Calculated properties

1. Cs₃CoF₆ (Fm3̄m, #225): DFT-r2SCAN low-frequency dielectric constant 8.3
2. cesium hexafluorostannate(IV) (P3̄m1, #164): r²SCAN+rVV10 low-frequency dielectric constant 5.8
3. Sr₂BiI (R3̄m, #166): r²SCAN+rVV10 low-frequency dielectric constant 11.6
4. Ba2ScSbO6 (Fm-3m): DFT-r2SCAN low-frequency dielectric constant 20.2 [lab value: Ba2ScSbO6 (tetragonal): static permittivity = 24.3 (at 1 MHz)]
5. Sr₂SbI (R3̄m, #166): r²SCAN+rVV10 low-frequency dielectric constant 10.9
6. Ba2SbCl (R-3m): r²SCAN+rVV10 low-frequency dielectric constant 15.0
7. cubic zinc monoselenide: r²SCAN+rVV10 low-frequency dielectric constant 9.3 [lab value: static permittivity = 9.2 (300 K)]